DFT results

Calculations on ZnCu2Ag6 (Fmmm) with DFT-r2SCAN yield an energy of formation of 0.0 eV per atom.